DFT results

Formula	Symmetry	System	Functional	Luminescence band width at 300 K for capture of an electron by the defect with charge 0 [eV]
Ba2Mg3F10	C2/m	O on F's site, site 4i at 0.37 0 0.26	r²SCAN with HSE06 band edges	0.80